At the r²SCAN shifted to the HSE06 gap level, UNF [P4/nmm] shows a theoretical absorption onset energy minus bandgap of 0.00 eV, an E_onset (direct absorption, α = 10/μm) of 2.44 eV, a 589 nm absorption coefficient due to k-conserving transitions of 0.00 per μm and a maximum theoretical PV efficiency for a 0.5-micrometer-thick absorber (direct absorption only) of 13.7 %.

At the r²SCAN level, Ag2SF [Imma] (remark: metallic, and in good metals electrons carry most of the heat) shows a Pugh ratio (K/G) of 5.68, a v_l of 3.91 km s⁻¹, a transverse sound velocity of 1.48 km s⁻¹, an average sound velocity of 1.68 km s⁻¹, a Debye temperature (Θ_D) of 197 K and a κ_ph,min of 0.59 W/m-K.